{"formula": "single-silanol-terminated (101) surface of α-cristobalite SiO2 with a hydroxyl density of 4.9 nm⁻²", "case": "etch step (*O)3SiF + HF(g) + H2O(g) → (*O)2SiF2 + *OH + H2O(g) (HF breaking the Si-O back bond, with H2O as the proton's relay; biaxially strained by -2%), lateral cell size: 1.57 nm²", "xc": "transition-state theory on HSE06-D3(BJ)//r2SCAN+rVV10 with a CCSD(T) cluster correction", "remark": "r2SCAN+rVV10 missed its lab check on barriers", "log10 of the rate constant in s⁻¹ for passage from the adsorbed state through the TS at 25 °C": -13.5, "log10 of the rate constant in s⁻¹ for passage from the adsorbed state through the TS at 250 °C": -2.8, "log10 of the rate constant in s⁻¹ for passage from the adsorbed state through the TS at 600 °C": 2.8}
{"formula": "the aqueous equilibrium [Sn(C2H6O7P2)(OH)(H2O)]⁻ ⇌ [Sn(C2H4O7P2)(H2O)2]²⁻ + H⁺", "case": "ligand, in any protonation state: 1-hydroxyethane-1,1-diphosphonate", "xc": "r2SCAN-D4/SMD//B3LYP-D4 with 12 explicit outer waters", "remark": "the same calculation in ωB97M-V/SMD missed its lab check; the method's mean absolute error on like measurements is 2.6 log units", "acid dissociation constant (pKa) at 25 °C": -2.4}
{"formula": "zinc-blende GaAs", "sg": "F-43m", "case": "Mn on Ga's site, charge -1, spin 5/2, about Td symmetry, nucleus: As with 3 Ga at 2.42 Å and 1 Mn at 2.51 Å, 2.51 Å from the atom with the most spin, mean of 4 alike", "xc": "DFT-HSE06", "remark": "the isotropic part lacks core polarization; in a test radical the isotropic part was over 25% off the all-electron value", "⁷⁵As principal hyperfine coupling constant of smallest magnitude [MHz]": 0.55, "⁷⁵As principal hyperfine coupling constant of intermediate magnitude [MHz]": 3.85, "principal HFCC A(⁷⁵As), greatest in magnitude [MHz]": 3.85}
{"formula": "alpha-Al2O3", "sg": "R-3c", "case": "Ge on Al's site next to La on Al's site, charge +2, spin 1/2, about C1 symmetry, nucleus: Ge with 6 O at 1.87 to 1.94 Å, part of the defect, 5.34 Å from the atom with the most spin", "xc": "r2SCAN on HSE06 geometries", "remark": "the isotropic part lacks core polarization", "isotropic hyperfine coupling A_iso of the ⁷³Ge nucleus [MHz]": 0.36, "⁷³Ge dipolar hyperfine constant T (A∥ = a_iso + 2T) [MHz]": -0.02}
{"formula": "TiN", "sg": "Fm-3m", "case": "Os migration by the vacancy mechanism, on N's site, paired with a vacancy of N, rich limits set by the pure elements or spontaneous vacancies, ignoring other compounds", "xc": "DFT-r2SCAN", "remark": "this method missed its lab check; diffusion in real samples may be far faster", "activation energy for diffusion including vacancy formation in the titanium-rich limit [eV]": 2.44, "activation energy for diffusion including vacancy formation in the nitrogen-rich limit [eV]": 4.66}
{"formula": "V_O–S complex near the m-HfO2(001)/a-SiO2 interface", "case": "defect depth 0.2 Å from interface 1, host m-HfO2", "xc": "DFT-HSE06", "remark": "one site in one model; the defect moves or rebonds away from this site; this method missed its lab check", "isotropic part of the 33S hyperfine tensor at the atom with the largest spin, charge state +1 [MHz]": 23.7}
{"formula": "Zn2SnO4 (P4122) with Ga on 6.25% of the Zn sites (1.5×10²¹ cm⁻³)", "case": "periodic array of neutral dopants, site beside 6 O, at the undoped r2SCAN lattice, site symmetry 2, no spin-orbit coupling", "xc": "DFT-r2SCAN", "remark": "the same calculation in HSE06 missed its lab check; another form is close in energy, and other methods may prefer it", "calculated Eg(charged) − Eg(neutral) for the undoped host with as many extra electrons in jellium [eV]": -0.021, "optical band gap widening (undoped host, same electron concentration, jellium background) [eV]": 1.362, "optical effective mass m*_opt of the dopant-free host with as many extra electrons and a uniform neutralizing background [m0]": 0.469, "unscreened plasma frequency of the undoped host with the same number of electrons in a jellium background [eV]": 2.13}
{"formula": "amorphous Ga-Zn oxide (Ga:Zn = 5:1)", "case": "Zn atom (neighbours O at 1.93, 1.95 and 1.97 Å; H at 1.64 Å; nearest metal Ga at 2.92 Å; 1.64 Å from the defect) at an O vacancy with one H 2.2 Å away (charge -1; as H on metal; the missing O was bonded to 2 Ga and 1 Zn; the metals nearest to the vacant site are Ga at 1.4 Å, Ga at 1.6 Å, Zn at 2.4 Å, Ga at 2.7 Å and Zn at 3.1 Å)", "xc": "DFT-r2SCAN", "remark": "not checked against measurements; a learned potential made the glass; metals trap two of the electrons; without the cell's charged background, about 0.2 eV higher per unit of positive charge; with the core hole its sign may differ", "Zn 1s XPS binding energy shift (initial-state approximation) referenced to the mean of all Zn sites in the defect-free film [eV]": 0.21, "defect-induced initial-state shift in the Zn 1s binding energy of the same atom [eV]": -0.48}
{"formula": "N(Si)2(Ga) dangling-bond defect near the interfaces of Si3N4 with the polar faces of Al0.25Ga0.75N", "case": "1.4 Å into the amorphous Si3N4 from interface 1, the metal face, (0001), of Al0.25Ga0.75N against Si3N4, total charge 0, reaction: N-H + H′2 → N-H′ + HH′", "xc": "RPBE + transition-state theory with a kT/h prefactor", "remark": "one path at one site in one model; more than one step, with one saddle converged; not checked against measurements", "lg(kf/s⁻¹), ZPE-corrected, at 125 °C": -5.9, "lg(kf/s⁻¹), ZPE-corrected, at 400 °C": 2.0, "decadic logarithm of the ZPVE-corrected rate constant of the reverse reaction in s⁻¹ at 125 °C": -5.9, "decadic logarithm of the ZPVE-corrected rate constant of the reverse reaction in s⁻¹ at 400 °C": 2.0}
{"formula": "In-Ga-Zn oxide (amorphous, 1:1:4 metal atomic ratio)", "case": "O atom (bonded to 2 Ga and 2 Zn; to 2 Ga and 1 Zn without the defect; 3.45 Å from the defect) at an O vacancy holding one H (charge +1; as H on metal; the missing O was bonded to 2 Ga and 2 Zn; nearest metals Ga at 1.8 Å, Ga at 1.9 Å, Zn at 2.5 Å, Zn at 2.7 Å and Zn at 3.3 Å)", "xc": "DFT-r2SCAN", "remark": "not checked against measurements; a learned potential made the glass; includes a lasting rearrangement of the glass; without the cell's charged background, about 0.2 eV higher per unit of positive charge; with the core hole its sign may differ", "O 1s XPS binding energy shift (initial-state approximation) referenced to the mean of all O sites in the defect-free film [eV]": 0.44, "defect-induced initial-state shift in the O 1s binding energy of the same atom [eV]": 0.06}
{"formula": "single Hf adatom on clean NiSi(010) (Pnma setting with b as the shortest axis)", "xc": "r2SCAN+rVV10", "remark": "this method missed its lab check on metal adatoms; a lower site may have been missed; the thin slab distorts; the surface is metastable, as it has a lower form; one such structure, met by chance", "adsorption energy from the free atom, once it has entered or rearranged the surface [eV]": -7.601}
{"formula": "Ti5Si3", "sg": "P6_3/mcm", "case": "K dissolved, rich limits from the elemental reference phases or the onset of spontaneous vacancy formation, neglecting secondary compound phases", "xc": "PBEsol on r2SCAN geometries", "remark": "the same calculation in r2SCAN missed its lab check", "Q (V_Ti mechanism, equilibrium, Ti-rich, from the most stable site) [eV]": 5.36, "Si-rich equilibrium activation enthalpy of diffusion via V_Ti, with its most stable site as the zero of energy [eV]": 4.02}
{"formula": "Mn at the Σ13 (31-40)[0001] STGB in hcp Ru", "case": "Ru substitutional site, 0.6 Å off the boundary plane, 1 solute/0.83 nm²", "xc": "DFT-r2SCAN", "remark": "this method missed its lab check", "segregation energy ΔE_seg from a bulk Ru substitutional site (negative if bound) [eV]": -0.39}
{"formula": "ZrSiO4", "sg": "I4_1/amd", "case": "W_Zr", "xc": "r2SCAN with HSE06 band edges", "E_ZPL (electron capture, initial charge +2) [eV]": 3.77, "structural relaxation energy after a defect of charge +2 captures an electron [eV]": 0.84, "avg. phonon energy (e⁻ capture at q = +2) [meV]": 102, "lower bound to the Huang-Rhys S factor for electron capture at a centre in charge state +2": 8.2, "classical electron capture barrier ΔEb (initial charge +2) [eV]": 2.54, "PL FWHM (300 K, electron capture, initial charge +2) [eV]": 0.70}
{"formula": "amorphous indium-zinc oxide (5:1 In:Zn)", "case": "In atom (bonded to 6 O; 3.67 Å from the defect) at interstitial H (charge -1; as a hydroxyl; nearest metals Zn at 2.2 Å, In at 2.3 Å, In at 2.6 Å, In at 2.8 Å and In at 3.4 Å)", "xc": "DFT-r2SCAN", "remark": "not checked against measurements; a learned potential made the glass; it may ionize in a larger cell; metals trap two of the electrons, and in HSE06 such forms are almost never as stable as charge +1; without the cell's charged background, about 0.2 eV higher per unit of positive charge; with the core hole its sign may differ", "In 1s XPS binding energy shift (initial-state approximation) referenced to the mean of all In sites in the defect-free film [eV]": -0.21, "defect-induced initial-state shift in the In 1s binding energy of the same atom [eV]": 0.09}
{"formula": "ferroelectric orthorhombic HfO2", "case": "O_i, total magnetic moment 0 μB for q = +2 and 1 μB for q = +1, metastable configuration at q = +2", "xc": "DFT-r2SCAN", "remark": "one charge is never the lowest (negative U); one charge would lose its carrier to a band", "mass-weighted lattice relaxation ΔQ between the +2 and +1 charge states [amu^½ Å]": 5.45, "largest single-atom relaxation between charge states +2 and +1 [angstrom]": 0.61}